First-principles data

crystal, system, theory, remark, result
"atomic N adsorbed on θ-TaN(0001), with a full layer of NH in the places of the next N", coverage 1.12 per nm², rev-vdW-DF2, not checked against measurements; an idealized termination; a bond of the surface opens, ΔE_ads (negative means binding) -3.83 eV; adsorption energy with respect to 1/2 N2(g) 1.33 eV
CH3(ads) → CH2(ads) + H(ads) on TiN(100) with mixed N/Ti termination, -, rev-vdW-DF2, a much lower path may exist, "C-H bond length in the transition state (breaking bond) 1.82 angstrom; transition-state imaginary-mode wavenumber with immobile slab atoms, sign dropped 619 cm⁻¹; transition-state net Bader charge of the adsorbate -0.12 e; zero-point energy correction to the forward activation energy -0.09 eV"
amorphous In-Ga oxide (In:Ga = 1:2), "O atom (bonded to 1 In and 2 Ga; 3.19 Å from the defect) at interstitial H (charge -1; as H on metal; nearest metals In at 1.8 Å, Ga at 2.1 Å, Ga at 3.1 Å, Ga at 3.4 Å and Ga at 3.7 Å)", r2SCAN meta-GGA, such values missed their lab check; a learned potential made the glass; usually not the lowest form at this charge, C_Q(¹⁷O) 5.43 MHz; asymmetry ηQ of the quadrupole coupling tensor 0.82
wurtzite gallium nitride, "nitrogen-site fluorine neighboring a vacant gallium site, charge 0, C1 but nearly Cs symmetry, atom: the defect's F, with 3 Ga as neighbours", r2SCAN meta-GGA, -, on-site IFC along the stiffest principal axis (rest of the lattice fixed) 6.53 eV/Å²; on-site force constant along the intermediate principal axis (all other atoms fixed) 5.59 eV/Å²; on-site force constant along the softest direction (all other atoms fixed) 3.79 eV/Å²